First-principles data

formula  symmetry  system  method  result
ZrSn3Se8  P-3m1  -  r²SCAN+D3(BJ)  volume 26.2 Å3/atom
YSc2InN4  I-4m2  V_N^{×} center (next to 1 In, 3 Sc and 2 Y), relative to the pure elements, supercell of 32 atoms  GGA-PBEsol  defect formation energy 3.04 eV